When the (10-11) facet of Ag2 Ti1 (P6/mmm, hexagonal) (11.1 Å film) is calculated with HISS, the near-Fermi-level density of states (DOS, window half-width ≈ 0.2 eV) is 0.555 states/eV per atom.